crystal & space group & case & functional & result & experiment \\
\hline
CuCNTe & P63mc & - & LAK & E_onset (α = 10 μm⁻¹) 3.085 eV; optical reflectance for 589 nm light 18.21 %; 589 nm refractive index 2.466; imaginary part of the refractive index at 589 nm 0.216; 193 nm refractive index 1.848; imaginary part of the refractive index at 193 nm 1.242 & - \\
VNbO5 & P4/nmm, tetragonal & - & TPSS & E_onset (α = 10 μm⁻¹) 2.904 eV; optical reflectance for 589 nm light 20.45 %; 589 nm refractive index 2.651; imaginary part of the refractive index at 589 nm 0.015; 193 nm refractive index 2.145; imaginary part of the refractive index at 193 nm 1.086 & - \\
KAlSiO4 & I-4, tetragonal & -1.5% biaxial strain in (001), no Poisson relaxation & HSE06 hybrid DFT & E_onset (α = 10 μm⁻¹) 8.562 eV; optical reflectance for 589 nm light 3.742 %; 589 nm refractive index 1.480; imaginary part of the refractive index at 589 nm 0.000; 193 nm refractive index 1.585; imaginary part of the refractive index at 193 nm 0.000 & unstrained KAlSiO4 (kaliophilite): refractive index 1.532 (at 589 nm) \\
ThTlAuSe3 & Cmcm, orthorhombic & - & DFT (PBEsol) & E_onset (α = 10 μm⁻¹) 2.085 eV; optical reflectance for 589 nm light 39.72 %; 589 nm refractive index 4.348; imaginary part of the refractive index at 589 nm 0.503; 193 nm refractive index 1.823; imaginary part of the refractive index at 193 nm 1.920 & - \\
K2HgSiSSe3 & Cm & - & DFT (PBEsol) & E_onset (α = 10 μm⁻¹) 2.100 eV; optical reflectance for 589 nm light 29.03 %; 589 nm refractive index 3.260; imaginary part of the refractive index at 589 nm 0.478; 193 nm refractive index 2.211; imaginary part of the refractive index at 193 nm 1.749 & - \\
Ag2HgSnS2Se2 & Cm, monoclinic & - & r2SCAN meta-GGA & E_onset (α = 10 μm⁻¹) 1.580 eV; optical reflectance for 589 nm light 26.11 %; 589 nm refractive index 2.820; 193 nm refractive index 2.115; imaginary part of the refractive index at 193 nm 1.612 & - \\
Sn3PbO8 & Pm, monoclinic & +2% biaxial strain in (001), no Poisson relaxation & CAM-B3LYP & E_onset (α = 10 μm⁻¹) 5.301 eV; optical reflectance for 589 nm light 10.23 %; 589 nm refractive index 1.940; imaginary part of the refractive index at 589 nm 0.000; 193 nm refractive index 2.255; imaginary part of the refractive index at 193 nm 0.494 & - \\
Lu2Se3 (lutetium(III) selenide) & R-3m, rhombohedral & - & rev-vdW-DF2 & E_onset (α = 10 μm⁻¹) 2.447 eV; optical reflectance for 589 nm light 29.85 %; 589 nm refractive index 3.407; imaginary part of the refractive index at 589 nm 0.065; 193 nm refractive index 1.639; imaginary part of the refractive index at 193 nm 1.908 & - \\
ordered Cd0.625Hg0.375S & P3m1, trigonal & P3m1-type order, 38% pairs of dissimilar atoms & DFT (PBEsol) & E_onset (α = 10 μm⁻¹) 2.250 eV; optical reflectance for 589 nm light 22.97 %; 589 nm refractive index 2.762; imaginary part of the refractive index at 589 nm 0.437; 193 nm refractive index 2.559; imaginary part of the refractive index at 193 nm 1.885 & - \\
BNH5Br & Cmc21, orthorhombic & - & r2SCAN+D3(BJ) & E_onset (α = 10 μm⁻¹) 6.431 eV; optical reflectance for 589 nm light 7.106 %; 589 nm refractive index 1.727; imaginary part of the refractive index at 589 nm 0.000; 193 nm refractive index 2.250; imaginary part of the refractive index at 193 nm 0.144 & - \\
LiAgC2N2 & R-3m, rhombohedral & - & r2SCAN meta-GGA & E_onset (α = 10 μm⁻¹) 2.412 eV; optical reflectance for 589 nm light 17.07 %; 589 nm refractive index 2.408; imaginary part of the refractive index at 589 nm 0.001; 193 nm refractive index 1.854; imaginary part of the refractive index at 193 nm 0.464 & - \\
SrCuSeF & P4/nmm & +1.5% biaxial strain in the (001) plane, other dimensions held & RS-DDH & E_onset (α = 10 μm⁻¹) 3.530 eV; optical reflectance for 589 nm light 17.09 %; 589 nm refractive index 2.410; imaginary part of the refractive index at 589 nm 0.000; 193 nm refractive index 2.035; imaginary part of the refractive index at 193 nm 1.206 & - \\
TlRbSn2O3 & R-3m, rhombohedral & - & BEEF-vdW & E_onset (α = 10 μm⁻¹) 1.852 eV; optical reflectance for 589 nm light 28.77 %; 589 nm refractive index 2.892; imaginary part of the refractive index at 589 nm 1.045; 193 nm refractive index 1.508; imaginary part of the refractive index at 193 nm 1.200 & - \\
BaSrSb2O6 & Cm, monoclinic & cell parameters taken from BaSrBi2O6 & DFT (PBEsol) & E_onset (α = 10 μm⁻¹) 1.765 eV; optical reflectance for 589 nm light 32.89 %; 589 nm refractive index 2.546; imaginary part of the refractive index at 589 nm 1.613; 193 nm refractive index 1.977; imaginary part of the refractive index at 193 nm 1.084 & - \\
perovskite SrBiO3 & - & (010)-plane biaxial strain: -1.5% & DFT (PBEsol) & E_onset (α = 10 μm⁻¹) 1.103 eV; optical reflectance for 589 nm light 12.46 %; 589 nm refractive index 2.040; imaginary part of the refractive index at 589 nm 0.282; 193 nm refractive index 1.877; imaginary part of the refractive index at 193 nm 1.432 & - \\
alpha-quartz SiO2 & P3221 & +3.6% shear strain between [11-20] and [0001] & r2SCAN meta-GGA & E_onset (α = 10 μm⁻¹) 8.422 eV; optical reflectance for 589 nm light 4.539 %; 589 nm refractive index 1.542; imaginary part of the refractive index at 589 nm 0.000; 193 nm refractive index 1.670; imaginary part of the refractive index at 193 nm 0.000 & unstrained SiO2 (quartz, P3121): refractive index 1.544 (optical frequencies) \\
alpha-LiNbWO6 & - & - & MS2 & E_onset (α = 10 μm⁻¹) 3.426 eV; optical reflectance for 589 nm light 19.61 %; 589 nm refractive index 2.589; imaginary part of the refractive index at 589 nm 0.000; 193 nm refractive index 1.309; imaginary part of the refractive index at 193 nm 1.122 & - \\
AgInS2O8 & C2/m, monoclinic & - & DFT (PBEsol) & E_onset (α = 10 μm⁻¹) 5.218 eV; optical reflectance for 589 nm light 8.403 %; 589 nm refractive index 1.816; imaginary part of the refractive index at 589 nm 0.000; 193 nm refractive index 2.033; imaginary part of the refractive index at 193 nm 0.401 & - \\
CdO (cadmium oxide) & Fm-3m, cubic & - & LAK & E_onset (α = 10 μm⁻¹) 2.536 eV; optical reflectance for 589 nm light 18.40 %; 589 nm refractive index 2.457; imaginary part of the refractive index at 589 nm 0.304; 193 nm refractive index 1.849; imaginary part of the refractive index at 193 nm 0.687 & refractive index 2.49 (monteponite (halite type), at 589 nm) \\
Ag2AlGaGeO6 & C2, monoclinic & - & r2SCAN meta-GGA & E_onset (α = 10 μm⁻¹) 4.335 eV; optical reflectance for 589 nm light 11.98 %; 589 nm refractive index 2.059; imaginary part of the refractive index at 589 nm 0.001; 193 nm refractive index 1.695; imaginary part of the refractive index at 193 nm 0.984 & - \\
La2MoO6 & I-42m, tetragonal & pressure: 12 GPa & HSE06 hybrid DFT & E_onset (α = 10 μm⁻¹) 5.524 eV; optical reflectance for 589 nm light 12.22 %; 589 nm refractive index 2.075; imaginary part of the refractive index at 589 nm 0.000; 193 nm refractive index 2.234; imaginary part of the refractive index at 193 nm 0.973 & - \\
Mg5HgS4Se2 & P3m1 & - & B1WC & E_onset (α = 10 μm⁻¹) 4.092 eV; optical reflectance for 589 nm light 15.54 %; 589 nm refractive index 2.301; imaginary part of the refractive index at 589 nm 0.004; 193 nm refractive index 2.947; imaginary part of the refractive index at 193 nm 0.901 & - \\
ordered Hf0.5Zr0.5Se3 & Pm, monoclinic & - & r2SCAN+D3(BJ) & E_onset (α = 10 μm⁻¹) 1.736 eV; optical reflectance for 589 nm light 32.47 %; 589 nm refractive index 3.513; imaginary part of the refractive index at 589 nm 0.664; 193 nm refractive index 1.848; imaginary part of the refractive index at 193 nm 2.082 & - \\
ordered Sn0.5Ge0.5O & Pc, monoclinic & (010)-plane biaxial strain: +0.5% & DD-RSH-CAM & E_onset (α = 10 μm⁻¹) 3.928 eV; optical reflectance for 589 nm light 17.48 %; 589 nm refractive index 2.437; imaginary part of the refractive index at 589 nm 0.000; 193 nm refractive index 1.750; imaginary part of the refractive index at 193 nm 1.218 & - \\